Simulation summary

breakdown of CH₂OH already adsorbed on molybdenum (110) into CH₂* and OH* was studied in harmonic transition-state theory on rev-vdW-DF2 (remark: this method missed its lab check on barriers), where its log10(k1/s⁻¹), forward step, T = 200 °C equals 11.1, its log10(k1/s⁻¹), forward step, T = 300 °C equals 11.5, its log10(k1/s⁻¹), forward step, T = 400 °C equals 11.7 and its log10(k_rev/s⁻¹) at 300 °C, per site at unit coverages equals -4.4.

Within ωB97M-V//r2SCAN+rVV10, the reaction O-H* + AlMe2(OiPr) → O-AlMe(OiPr)* + CH4 (first ligand exchange) on hydroxylated monoclinic ZrO2(001), with 7.5 bridging OH per nm² (1.07 nm² cell) (remark: not checked against measurements) is found to have an adsorption energy of the reactant before it reacts (negative values mean binding) of -2.80 eV, a net reaction energy including product desorption, from separated reactants to separated products of -2.69 eV, an energy change from the separated reactants to the separated products, at the energetically preferred site found of -4.28 eV, an energy of reaction from isolated reactants to adsorbed products, before any product desorbs of -2.89 eV and a desorption energy of the gaseous product of 0.19 eV.

the reaction Ru(tmm)(CO)3* → Ru(CO)3* + tmm* on Ru(0001) precovered with 7.5 H per nm² (1.59 nm² cell, tmm: trimethylenemethane) was studied in RPBE//rev-vdW-DF2 (remark: DFT didn't follow the whole path), where its transition-state energy relative to the gas-phase reactant equals -0.13 eV.

Within PBE0-D3(BJ)//ωB97X-D3(BJ), the gas-phase dissociative ionization e⁻ + SiEt(NMe2) → Si(NMe2)⁺ + C2H5 + 2 e⁻ (remark: not checked against measurements) is found to have a 0 K thermochemical limit for the reaction of 9.28 eV.

Within r2SCAN+rVV10, the band of the antisymmetric N-C stretch of CH3 bonded to N (mixed with the rock of CH3 bonded to N; one mode per cell) at the reacting site before the step O-H* + O-Hf(C5H5)(NMe2)2* → (O)2Hf(C5H5)(NMe2)* + HNMe2 (earlier: HfCp(NMe2)3 binds at O-H and loses NMe2 as HNMe2) on amorphous SiO2 with 4.1 OH per nm² (1.5 nm² cell) (remark: not checked against measurements; one small patch, and a learned potential made the glass) is found to have an infrared intensity I⊥ (per cell, field perpendicular to the surface plane) of 1.1 km/mol.

Within PBEsol (partly with r2SCAN force constants) + T-matrix and Boltzmann transport, Feᵢ in β-Ga₂O₃ (orientation-averaged, defect charge +1, spin moment 3 μB, concentration 1·10²⁰ cm⁻³, neglecting scattering by free electrons and holes) (remark: the same calculation in r2SCAN missed its lab check on dopants that give free carriers; the defect's scattering is probably a little low; leaves out scattering by the defect's spin or reorientation; probably a little high, from the phonon mesh; rough, as an atom is too loosely held to be harmonic) is found to have a lattice thermal conductivity suppression (1 − κL/κL,0) at 300 K of 25 % and an increase in thermal resistivity at 300 K of 19 m K/kW.

An O atom (bonded to 3 Ga at 1.86 to 1.88 Å) in amorphous InGaZnO4 of low density (5.24 g/cm³) (defect-free, quenched sample 7) was studied in HSE06 on r2SCAN geometries (remark: such values missed their lab check; a learned potential made the glass), where its ¹⁷O quadrupole coupling C_Q (eQV_zz/h) equals 6.50 MHz.

Within transition-state theory on r2SCAN+rVV10, the reaction [CH3S]* + MoO2Cl2 → Cl* + [CH3S]MoO2Cl at a full inhibitor layer of methanethiol (bound by MeSH + OH* → CH3S* + H2O; 4.5 per nm²) on a-Al₂O₃ with a surface OH coverage of 7.2 per nm² (lateral cell area 1.11 nm², under 10 Pa of gas) (remark: not checked against measurements; an unconfirmed saddle; one patch of a glass that a learned potential made; the slab has a lower form; with estimated vibrations) is found to have a log10(r_net / s⁻¹) per site at 250 °C, competing reactions neglected of 1.4, a log10(r_net / s⁻¹) per site at 400 °C, competing reactions neglected of 1.0 and a log10(r_net / s⁻¹) per site at 550 °C, competing reactions neglected of 0.8.

CuInP₂S₆-structured CuInP₂S₆ in the monolayer limit (under +4% biaxial strain, homogeneous polarization switching with fixed lattice constants) was studied in HSE06 on r2SCAN+rVV10 geometries (remark: not checked against measurements; not at this method's own saddle), where its switching barrier equals 270.42 meV per 10-atom cell.

Within harmonic transition-state theory on r2SCAN+rVV10//rev-vdW-DF2, the elementary step SiI₂OCH₃* + * → CH₃O* + SiI₂* on Si-terminated NbSi₂(101̄2) (remark: the same calculation in rev-vdW-DF2 missed its lab check on barriers) is found to have a log10(k1/s⁻¹), forward step, T = 200 °C of 9.8, a log10(k1/s⁻¹), forward step, T = 300 °C of 10.3 and a log10(k1/s⁻¹), forward step, T = 400 °C of 10.6.

Within RPBE//rev-vdW-DF2, the reaction MoOI3* → MoI3* + O* on Si-terminated Mo3Si(110) (remark: this method puts whole depositions too far uphill) is found to have a reaction energy relative to isolated adsorbed species, without coadsorbate interactions of -0.32 eV.

The reaction N-H* + SiMe2(nBu)(NMe2) → N-SiMe2(nBu)* + HNMe2 (SiMe2(nBu)(NMe2) = butyl(dimethylamino)dimethylsilane) on amorphous Si₃N₄ with surface densities of 4.3 NH₂ and 4.3 NH per nm² (lateral cell area 2.33 nm², under 10 Pa of gas) was studied in transition-state theory on ωB97M-V//r2SCAN+rVV10 (remark: r2SCAN+rVV10 missed its lab check on sticking probabilities; its edge-sharing tetrahedra may be unusually reactive; one patch of a glass that a learned potential made; the slab has a lower form), where its log10(r_net / s⁻¹) per site at 150 °C, competing reactions neglected equals -10.4, its log10(r_net / s⁻¹) per site at 250 °C, competing reactions neglected equals -9.2, its log10(r_net / s⁻¹) per site at 350 °C, competing reactions neglected equals -8.3 and its log10(r_net / s⁻¹) per site at 450 °C, competing reactions neglected equals -7.7.